At the r²SCAN level, a Ga dangling bond (backed by three N) with the Ga replaced by Zn, near the interface of SiO$_{2}$ on the polar faces of Al$_{0.25}$Ga$_{0.75}$N (in the Al$_{0.25}$Ga$_{0.75}$N layer, 0.6 Å from its metal-polar (0001) boundary with SiO$_{2}$ (interface 1)) (remark: one site in one model; shallow levels aren't counted) shows a stable charge state across the Al$_{0.25}$Ga$_{0.75}$N band gap of 0.00 e.
At the HISS level, a silicon dangling bond back-bonded to three N atoms with an Cl atom added, near the interface of Si$_{3}$N$_{4}$ on the polar faces of Al$_{0.25}$Ga$_{0.75}$N (amorphous Si$_{3}$N$_{4}$ on Al$_{0.25}$Ga$_{0.75}$N(000-1) (N face), interface no. 2, 5.1 Å from the interface into the Si$_{3}$N$_{4}$) (remark: one site in one model; shallow levels aren't counted; a lower structure may be missing) shows a stable charge state across the Al$_{0.25}$Ga$_{0.75}$N band gap of 0.00 e.